First-principles data

According to rVV10, TaOCl2Br (C2/m, monoclinic) (remark: without LO-TO splitting) has an ω_max(Γ) of 463 cm-1.

At the GGA-PBEsol level, Ga6Si5 (R-3c, rhombohedral) (remark: without LO-TO splitting) shows an ω_max(Γ) of 408 cm-1.